Simulation summary

We ran r2SCAN on RbBi(SeO4)2 (#147) and found that its effective mass of electrons is 0.67 m0.

When Tl3Tb2ErSe6 (C2/m) is calculated with r2SCAN+rVV10, the effective mass of electrons is 0.73 m0.

When PaOS (P4/nmm) is calculated with r2SCAN, the effective mass of electrons is 5.30 m0.

When RbH2SeI (#51) is calculated with r2SCAN+rVV10, the effective mass of electrons is 0.41 m0.